{"compound": "β-Si₃N₄(0001) with mixed NH₂ (6.0 per nm²) and NH (6.0 per nm²) termination", "system": "reaction N-HfCl(NH2)2* + NH3 → N-Hf(NH2)3* + HCl (co-reactant's ligand exchange; following N-H* + HfCl4 → N-HfCl3* + HCl and then N-HfCl3* + NH3 → N-HfCl2(NH2)* + HCl and then N-HfCl2(NH2)* + NH3 → N-HfCl(NH2)2* + HCl; the grafted Hf is bonded to one N and three NH2 of the surface), cell cross-section 1.50 nm² parallel to the surface", "method": "transition-state theory on rev-vdW-DF2//r2SCAN+rVV10", "remark": "r2SCAN+rVV10 missed its lab check on barriers; the products lie above the transition state", "log10(rate/s⁻¹) per free site from the gas at 1 Torr, 100 °C": -4.3, "log10(rate/s⁻¹) per free site from the gas at 1 Torr, 200 °C": -2.9, "log10(rate/s⁻¹) per free site from the gas at 1 Torr, 300 °C": -2.0, "log10(rate/s⁻¹) per free site from the gas at 1 Torr, 400 °C": -1.4, "log10 k (s⁻¹) for barrier crossing from the adsorbed state, 100 °C": 0.1, "log10 k (s⁻¹) for barrier crossing from the adsorbed state, 200 °C": 2.6}
{"compound": "Si(111):H with one H per top Si", "system": "etch step (*Si)SiH2(OH) + HF(g) → *SiH + SiH2F(OH)(g) (HF breaking the last Si-Si back bond), simulation cell with a 1.15 nm² cross-section parallel to the surface", "method": "transition-state theory on r2SCAN+rVV10", "remark": "this method missed its lab check on barriers", "log10(rate/s⁻¹) per free site, from the gas at 1 Torr and 25 °C": -14.5, "log10(rate/s⁻¹) per free site, from the gas at 1 Torr and 250 °C": -7.2, "log10(rate/s⁻¹) per free site, from the gas at 1 Torr and 600 °C": -3.3, "log10 k (k in s⁻¹) at 25 °C, starting from the adsorbed state": -11.2, "log10 k (k in s⁻¹) at 250 °C, starting from the adsorbed state": -1.3, "log10 k (k in s⁻¹) at 600 °C, starting from the adsorbed state": 4.0}
{"compound": "2×1-reconstructed Ge(001), otherwise H-terminated", "system": "reaction SiH2Cl2(g) → SiHCl2* + H* (dissociative adsorption) at the two atoms of one dimer (bare Ge and bare Ge), cell cross-section 2.56 nm² parallel to the surface", "method": "transition-state theory on RPBE//r2SCAN+rVV10", "remark": "r2SCAN+rVV10 missed its lab check on barriers", "log10(rate/s⁻¹) per free site from the gas at 1 Torr, 300 °C": -5.6, "log10(rate/s⁻¹) per free site from the gas at 1 Torr, 400 °C": -4.6, "log10(rate/s⁻¹) per free site from the gas at 1 Torr, 500 °C": -3.8}
{"compound": "α-Al₂O₃(0001) slab with a fluorinated surface holding 15.3 F per nm²", "system": "ligand transfer F* + AlCl(CH3)2 → Cl* + AlF(CH3)2, which hands Cl to a top Al atom (originally bonded to 3 O and 3 F), simulation cell with a 1.37 nm² cross-section parallel to the surface", "method": "transition-state theory on r2SCAN+rVV10", "remark": "this method missed its lab check on barriers; a surface atom is also pulled from its site; the products lie above the transition state", "log10(rate/s⁻¹) per free site, from the gas at 1 Torr and 150 °C": -12.7, "log10(rate/s⁻¹) per free site, from the gas at 1 Torr and 250 °C": -10.1, "log10(rate/s⁻¹) per free site, from the gas at 1 Torr and 350 °C": -8.4, "log10 k (k in s⁻¹) at 150 °C, starting from the adsorbed state": -4.9, "log10 k (k in s⁻¹) at 250 °C, starting from the adsorbed state": -1.6, "log10 k (k in s⁻¹) at 350 °C, starting from the adsorbed state": 0.6}
{"compound": "α-cristobalite SiO2(101) with 4.9 single silanols per nm²", "system": "etch step (*O)3Si(SH) + HF(g) → (*O)3SiF + H2S(g) (HF replacing SH), 1.63 nm² cell", "method": "transition-state theory on HSE06-D3(BJ)//r2SCAN+rVV10", "remark": "r2SCAN+rVV10 missed its lab check on barriers", "log10(r/s⁻¹) for barrier crossing per vacant site from the gas at 1 Torr and 25 °C": -14.6, "log10(r/s⁻¹) for barrier crossing per vacant site from the gas at 1 Torr and 250 °C": -7.1, "log10(r/s⁻¹) for barrier crossing per vacant site from the gas at 1 Torr and 600 °C": -3.1, "log₁₀ of the surface reaction rate constant k (s⁻¹) from the adsorbed state at 25 °C": -12.7, "log₁₀ of the surface reaction rate constant k (s⁻¹) from the adsorbed state at 250 °C": -1.9, "log₁₀ of the surface reaction rate constant k (s⁻¹) from the adsorbed state at 600 °C": 3.8}
{"compound": "Si₀.₅Ge₀.₅(100)-2×1 with one H saturating the dangling bond of each dimer atom", "system": "etch step (*Ge)(*Si)Si(OH)2 + H2O(g) → (*Ge)Si(OH)3 + *SiH (H2O breaking the Si-Si back bond; once the site has reacted with 1 H2O), at the Si that starts bonded to O at 1.64, O at 1.65, Si at 2.36 and Ge at 2.41 Å, whose 2.36 Å bond breaks, 1.22 nm² cell", "method": "transition-state theory on HSE06-D3(BJ)//r2SCAN+rVV10 with a CCSD(T) cluster correction", "remark": "r2SCAN+rVV10 missed its lab check on barriers; one random arrangement of the alloy", "log10(r/s⁻¹) for barrier crossing per vacant site from the gas at 1 Torr and 25 °C": -15.7, "log10(r/s⁻¹) for barrier crossing per vacant site from the gas at 1 Torr and 250 °C": -8.2, "log10(r/s⁻¹) for barrier crossing per vacant site from the gas at 1 Torr and 600 °C": -4.2, "log₁₀ of the surface reaction rate constant k (s⁻¹) from the adsorbed state at 25 °C": -11.6, "log₁₀ of the surface reaction rate constant k (s⁻¹) from the adsorbed state at 250 °C": -1.6, "log₁₀ of the surface reaction rate constant k (s⁻¹) from the adsorbed state at 600 °C": 3.7}
{"compound": "clean Ge₀.₈₇₅Sn₀.₁₂₅(001)-(2×1) surface, pseudomorphically strained to Ge (−1.9% strain)", "system": "reaction SiH2Cl2(g) → SiHCl2* + H* (dissociative adsorption) at the two atoms of one dimer (bare Ge and bare Ge), cell cross-section 2.56 nm² parallel to the surface", "method": "transition-state theory on HSE06-D3(BJ)//r2SCAN+rVV10", "remark": "r2SCAN+rVV10 missed its lab check on barriers; one random arrangement of the alloy", "log10(rate/s⁻¹) per free site from the gas at 1 Torr, 300 °C": 0.6, "log10(rate/s⁻¹) per free site from the gas at 1 Torr, 400 °C": 0.7, "log10(rate/s⁻¹) per free site from the gas at 1 Torr, 500 °C": 0.8, "log10 k (s⁻¹) for barrier crossing from the adsorbed state, 300 °C": 6.8, "log10 k (s⁻¹) for barrier crossing from the adsorbed state, 400 °C": 7.5, "log10 k (s⁻¹) for barrier crossing from the adsorbed state, 500 °C": 8.1}
{"compound": "hydroxylated monoclinic HfO₂(001) with 7.6 bridging OH/nm²", "system": "reaction O-Hf(NEtMe)3* + H2O → O-Hf(NEtMe)2(OH)* + HNEtMe (co-reactant's ligand exchange; following O-H* + Hf(NEtMe)4 → O-Hf(NEtMe)3* + HNEtMe; the grafted Hf is bonded to two O and one OH of the surface), cell cross-section 1.06 nm² parallel to the surface", "method": "transition-state theory on r2SCAN+rVV10", "remark": "this method missed its lab check on barriers; a higher saddle may lie on the way; the barrier may be largely the molecule's release from another site", "log10(rate/s⁻¹) per free site from the gas at 1 Torr, 200 °C": 2.9, "log10(rate/s⁻¹) per free site from the gas at 1 Torr, 300 °C": 2.7, "log10(rate/s⁻¹) per free site from the gas at 1 Torr, 400 °C": 2.6, "log10 k (s⁻¹) for barrier crossing from the adsorbed state, 100 °C": 1.7, "log10 k (s⁻¹) for barrier crossing from the adsorbed state, 200 °C": 4.0, "log10 k (s⁻¹) for barrier crossing from the adsorbed state, 300 °C": 5.5}
{"compound": "β-ZrF₄(100) with one added ZrF₄ unit", "system": "ligand transfer F* + SiCl4 → Cl* + SiFCl3, which hands Cl to the added Zr atom (originally bonded to 6 F), simulation cell with a 1.54 nm² cross-section parallel to the surface", "method": "transition-state theory on r2SCAN+rVV10", "remark": "this method missed its lab check on barriers", "log10(rate/s⁻¹) per free site, from the gas at 1 Torr and 150 °C": -2.8, "log10(rate/s⁻¹) per free site, from the gas at 1 Torr and 250 °C": -2.3, "log10(rate/s⁻¹) per free site, from the gas at 1 Torr and 350 °C": -1.9, "log10 k (k in s⁻¹) at 150 °C, starting from the adsorbed state": 3.6, "log10 k (k in s⁻¹) at 250 °C, starting from the adsorbed state": 5.0, "log10 k (k in s⁻¹) at 350 °C, starting from the adsorbed state": 6.0}
{"compound": "NH₂- and H-covered AlN(101̄0), each outermost Al bearing one NH₂ and each outermost N one H", "system": "reaction N-AlCl2* + H → N-AlCl* + HCl (ligand's removal by a hydrogen atom; following N-H* + AlCl3 → N-AlCl2* + HCl; the grafted Al is bonded to one N and two NH2 of the surface), cell cross-section 0.93 nm² parallel to the surface", "method": "transition-state theory on rev-vdW-DF2//r2SCAN+rVV10", "remark": "not checked against measurements; the products lie above the transition state", "log10(rate/s⁻¹) per free site from the gas at 1 Torr, 100 °C": -2.1, "log10(rate/s⁻¹) per free site from the gas at 1 Torr, 200 °C": -0.5, "log10(rate/s⁻¹) per free site from the gas at 1 Torr, 300 °C": 0.5, "log10(rate/s⁻¹) per free site from the gas at 1 Torr, 400 °C": 1.2}
{"compound": "α-AlF₃(011̄2) with an added AlF₃ monomer", "system": "ligand transfer F* + HCl → Cl* + HF, which hands Cl to the added Al atom (originally bonded to 5 F), simulation cell with a 1.92 nm² cross-section parallel to the surface", "method": "transition-state theory on r2SCAN+rVV10", "remark": "this method missed its lab check on barriers; a higher saddle may lie on the way; the barrier may be largely the molecule's release from another site", "log10(rate/s⁻¹) per free site, from the gas at 1 Torr and 250 °C": -2.5, "log10(rate/s⁻¹) per free site, from the gas at 1 Torr and 350 °C": -1.7, "log10 k (k in s⁻¹) at 150 °C, starting from the adsorbed state": -5.4, "log10 k (k in s⁻¹) at 250 °C, starting from the adsorbed state": -1.8, "log10 k (k in s⁻¹) at 350 °C, starting from the adsorbed state": 0.7}
{"compound": "H-covered Si(001)-2×1, with one C atom just under the site", "system": "reaction Si2H6(g) + H* → SiH3* + SiH4(g) (exchange with a surface group; the molecule's Si atom gives one of its own H atoms to the leaving group, and takes the surface's) at a surface Si atom, cell cross-section 2.36 nm² parallel to the surface", "method": "transition-state theory on r2SCAN+rVV10", "remark": "not checked against measurements", "log10(rate/s⁻¹) per free site from the gas at 1 Torr, 400 °C": -10.1, "log10(rate/s⁻¹) per free site from the gas at 1 Torr, 600 °C": -7.1, "log10(rate/s⁻¹) per free site from the gas at 1 Torr, 800 °C": -5.2, "log10(rate/s⁻¹) per free site from the gas at 1 Torr, 1000 °C": -3.9, "log10 k (s⁻¹) for barrier crossing from the adsorbed state, 400 °C": -1.8, "log10 k (s⁻¹) for barrier crossing from the adsorbed state, 600 °C": 1.5}
{"compound": "H-capped InP(001)-2×2", "system": "reaction In(CH3)3(g) + H* → In(CH3)2* + CH4(g) (exchange with a surface group; the molecule's C atom bonds to the surface group's H atom, and the rest of the molecule stays on the surface) at a surface P atom, one hydrogen bonded to each dimer, in-plane cell area 1.39 nm²", "method": "transition-state theory on r2SCAN+rVV10", "remark": "not checked against measurements", "log10(rate/s⁻¹) per free site from the gas at 1 Torr, 400 °C": 0.3, "log10(rate/s⁻¹) per free site from the gas at 1 Torr, 550 °C": 0.3, "log10(rate/s⁻¹) per free site from the gas at 1 Torr, 700 °C": 0.3, "log10 k (s⁻¹) for barrier crossing from the adsorbed state, 400 °C": 5.3, "log10 k (s⁻¹) for barrier crossing from the adsorbed state, 550 °C": 6.6, "log10 k (s⁻¹) for barrier crossing from the adsorbed state, 700 °C": 7.4}
{"compound": "H-precovered Si₀.₇₅Ge₀.₂₅(001)-(2×1), reaction site excepted, under −1.0% epitaxial strain to match Si", "system": "reaction Ge2H6(g) → GeH3* + GeH3* (dissociative adsorption; GeH3 goes to the Ge atom and GeH3 to the Si atom) at the two atoms of one dimer (bare Si and bare Ge), cell cross-section 2.36 nm² parallel to the surface", "method": "transition-state theory on HSE06-D3(BJ)//r2SCAN+rVV10", "remark": "r2SCAN+rVV10 missed its lab check on barriers; one random arrangement of the alloy", "log10(rate/s⁻¹) per free site from the gas at 1 Torr, 400 °C": 0.8, "log10(rate/s⁻¹) per free site from the gas at 1 Torr, 600 °C": 1.1, "log10(rate/s⁻¹) per free site from the gas at 1 Torr, 800 °C": 1.3, "log10(rate/s⁻¹) per free site from the gas at 1 Torr, 1000 °C": 1.5, "log10 k (s⁻¹) for barrier crossing from the adsorbed state, 400 °C": 6.5, "log10 k (s⁻¹) for barrier crossing from the adsorbed state, 600 °C": 7.9}
{"compound": "GaN(0001) surface with spectator H adatoms away from the reaction site", "system": "reaction H2(g) + CH3* → H* + CH4(g) (exchange with a surface group; the molecule's H atom bonds to the surface group's C atom, and the rest of the molecule stays on the surface) at a surface Ga atom, H on 3 of every 4 surface atoms, including a neighbouring Ga, 1.05 nm² slab cell", "method": "transition-state theory on HSE06-D3(BJ)//r2SCAN+rVV10", "remark": "not checked against measurements", "log10(rate/s⁻¹) per free site from the gas at 1 Torr, 700 °C": -0.7, "log10(rate/s⁻¹) per free site from the gas at 1 Torr, 900 °C": -0.1, "log10(rate/s⁻¹) per free site from the gas at 1 Torr, 1100 °C": 0.4}
{"compound": "clean monoclinic WO₃(001)", "system": "reaction MoO2Cl2 → MoO2Cl* + Cl* (dissociative adsorption), cell cross-section 1.08 nm² parallel to the surface", "method": "transition-state theory on ωB97M-V//r2SCAN+rVV10", "remark": "r2SCAN+rVV10 missed its lab check on barriers", "log10(rate/s⁻¹) per free site from the gas at 1 Torr, 300 °C": 3.8, "log10(rate/s⁻¹) per free site from the gas at 1 Torr, 400 °C": 3.2, "log10 k (s⁻¹) for barrier crossing from the adsorbed state, 100 °C": 4.8, "log10 k (s⁻¹) for barrier crossing from the adsorbed state, 200 °C": 6.3, "log10 k (s⁻¹) for barrier crossing from the adsorbed state, 300 °C": 7.2, "log10 k (s⁻¹) for barrier crossing from the adsorbed state, 400 °C": 7.8}
{"compound": "clean GaAs(001)(2×4)-β2", "system": "reaction AsH3(g) → AsH2* + H* (dissociative adsorption) at the two atoms of one dimer (bare As and bare As), dimer in the top layer, surface cell of 2.55 nm²", "method": "transition-state theory on HSE06-D3(BJ)//r2SCAN+rVV10", "remark": "r2SCAN+rVV10 missed its lab check on barriers; a higher saddle may lie on the way", "log10(rate/s⁻¹) per free site from the gas at 1 Torr, 400 °C": -8.7, "log10(rate/s⁻¹) per free site from the gas at 1 Torr, 550 °C": -6.4, "log10(rate/s⁻¹) per free site from the gas at 1 Torr, 700 °C": -4.8}
{"compound": "clean Si(001)-(2×1)", "system": "reaction AsH3(g) → AsH2* + H* (dissociative adsorption; AsH2 goes to the Ga atom and H to the Si atom) at the two atoms of one dimer (bare Si and bare Ga), cell cross-section 2.36 nm² parallel to the surface", "method": "transition-state theory on rev-vdW-DF2//r2SCAN+rVV10", "remark": "r2SCAN+rVV10 missed its lab check on barriers; a lower path may exist", "log10(rate/s⁻¹) per free site from the gas at 1 Torr, 400 °C": 2.5, "log10(rate/s⁻¹) per free site from the gas at 1 Torr, 600 °C": 2.7, "log10(rate/s⁻¹) per free site from the gas at 1 Torr, 800 °C": 2.9, "log10(rate/s⁻¹) per free site from the gas at 1 Torr, 1000 °C": 3.0}